Calculated properties

[MS0] cubic CsRbLiCdF₆ [F4̄3m] (remark: doubtful: the cell and its end members may not have kept one structure): enthalpy of mixing ΔH_mix from the Fm3̄m end members Rb₂LiCdF₆ and Cs₂LiCdF₆ = 4.859 meV/atom